{"formula": "SrAs₄O₆Br₂", "sg": "I4/mmm", "xc": "rVV10", "remark": "without LO-TO splitting", "top zone-centre optical mode [cm-1]": 479}
{"formula": "Y3Ru2Sn", "sg": "P4/mmm", "xc": "DFT-HSE06", "remark": "without LO-TO splitting", "top zone-centre optical mode [cm-1]": 225}
{"formula": "ordered Si₀.₅Ge₀.₂₅Sn₀.₂₅", "sg": "Pmm2", "case": "(001) in-plane biaxial strain of +1.5%", "xc": "DFT (LDA)", "remark": "without LO-TO splitting", "top zone-centre optical mode [cm-1]": 435}
{"formula": "Sr₂Pd₂Ag", "sg": "Immm", "xc": "DFT-r2SCAN", "remark": "without LO-TO splitting", "top zone-centre optical mode [cm-1]": 158}
{"formula": "CoNiAgCu", "sg": "Pmm2", "xc": "DFT-r2SCAN", "remark": "without LO-TO splitting", "top zone-centre optical mode [cm-1]": 263}
{"formula": "ordered Cd₀.₈Zn₀.₂Se₀.₂Te₀.₈", "sg": "Cm", "xc": "Stillinger-Weber (force field)", "remark": "without LO-TO splitting", "top zone-centre optical mode [cm-1]": 284}
{"formula": "Sc₂SSe₂", "sg": "R3m", "xc": "vdW-DF2", "remark": "without LO-TO splitting", "top zone-centre optical mode [cm-1]": 303}
{"formula": "LuNiGa5", "sg": "P4/mmm", "xc": "DFT-HSE06", "remark": "without LO-TO splitting", "top zone-centre optical mode [cm-1]": 236}
{"formula": "LiLu₂RuO₆", "sg": "C2/m", "xc": "SevenNet-l3i5 (machine-learned potential)", "remark": "without LO-TO splitting", "top zone-centre optical mode [cm-1]": 675}
{"formula": "BaMg3Ge8O20", "sg": "Pm", "xc": "rigid-ion Morse (force field)", "remark": "without LO-TO splitting", "top zone-centre optical mode [cm-1]": 939}
{"formula": "Zn₃N₂", "sg": "Fmmm", "xc": "PET-MAD-S 1.6 (machine-learned potential)", "remark": "without LO-TO splitting", "top zone-centre optical mode [cm-1]": 718}
{"formula": "KLaTi₂O₆", "sg": "Fm3̄m", "xc": "MACE-MPA-0 (machine-learned potential)", "remark": "without LO-TO splitting", "top zone-centre optical mode [cm-1]": 826}
{"formula": "PtPdCo₃", "sg": "Imm2", "xc": "EAM (force field)", "remark": "without LO-TO splitting", "top zone-centre optical mode [cm-1]": 269}
{"formula": "RaAs₂O₆", "sg": "P3̄1m", "xc": "PET-MAD-S 1.6 (machine-learned potential)", "remark": "without LO-TO splitting", "top zone-centre optical mode [cm-1]": 711}
{"formula": "YCdAl", "sg": "P6₃/mmc", "xc": "PET-OMat-S (machine-learned potential)", "remark": "without LO-TO splitting", "top zone-centre optical mode [cm-1]": 270}
{"formula": "Cu2SnS2Te", "sg": "Imm2", "xc": "PET-OMat-S (machine-learned potential)", "remark": "without LO-TO splitting", "top zone-centre optical mode [cm-1]": 304}
{"formula": "PbOsF₆", "sg": "R3̄", "xc": "DFT-r2SCAN", "remark": "without LO-TO splitting", "top zone-centre optical mode [cm-1]": 618}
{"formula": "BaLaMnO₄", "sg": "I4mm", "xc": "PET-OMat-S (machine-learned potential)", "remark": "without LO-TO splitting", "top zone-centre optical mode [cm-1]": 582}
{"formula": "LaPd4Si", "sg": "Cmmm", "xc": "MACE-MPA-0 (machine-learned potential)", "remark": "without LO-TO splitting", "top zone-centre optical mode [cm-1]": 262}
{"formula": "KMnBiCl6", "sg": "P312", "xc": "PET-OMat-S (machine-learned potential)", "remark": "without LO-TO splitting", "top zone-centre optical mode [cm-1]": 244}
{"formula": "MgLa₂NbO₆", "sg": "R3̄", "xc": "PET-OMat-S (machine-learned potential)", "remark": "without LO-TO splitting", "top zone-centre optical mode [cm-1]": 690}
{"formula": "AgCu₂", "sg": "Cmcm", "xc": "EAM (force field)", "remark": "without LO-TO splitting", "top zone-centre optical mode [cm-1]": 228}
{"formula": "Fe₅BiSe₄", "sg": "Immm", "xc": "PET-OMat-S (machine-learned potential)", "remark": "not the ground state; without LO-TO splitting", "top zone-centre optical mode [cm-1]": 237}
{"formula": "Y₂MnRu₂", "sg": "Immm", "xc": "DFT-PBEsol", "remark": "without LO-TO splitting", "top zone-centre optical mode [cm-1]": 208}
{"formula": "W₄Cr₉", "sg": "R3̄m", "xc": "DFT-PBEsol", "remark": "without LO-TO splitting", "top zone-centre optical mode [cm-1]": 428}
{"formula": "Au₄SnSb", "sg": "P4mm", "xc": "DFT-PBEsol", "remark": "without LO-TO splitting", "top zone-centre optical mode [cm-1]": 154}
{"formula": "Cs3KPd2H4", "sg": "Amm2", "xc": "DFT-r2SCAN", "remark": "without LO-TO splitting", "top zone-centre optical mode [cm-1]": 1705}
{"formula": "AlB2-type CrB₂", "xc": "DFT-r2SCAN", "remark": "doubtful; without LO-TO splitting", "top zone-centre optical mode [cm-1]": 890}
{"formula": "TiAgSi2", "sg": "P4/nmm", "xc": "DFT-HSE06", "remark": "without LO-TO splitting", "top zone-centre optical mode [cm-1]": 311}
{"formula": "LiCu₂InTiSe₄", "sg": "P4̄2m", "xc": "PET-OMat-S (machine-learned potential)", "remark": "without LO-TO splitting", "top zone-centre optical mode [cm-1]": 337}
{"formula": "ZrPd₂Sb", "sg": "P6₃/mmc", "xc": "DFT-PBEsol", "remark": "without LO-TO splitting", "top zone-centre optical mode [cm-1]": 196}
{"formula": "Sc4CdCu2Zn", "sg": "R-3m", "xc": "DFT-PBEsol", "remark": "without LO-TO splitting", "top zone-centre optical mode [cm-1]": 221}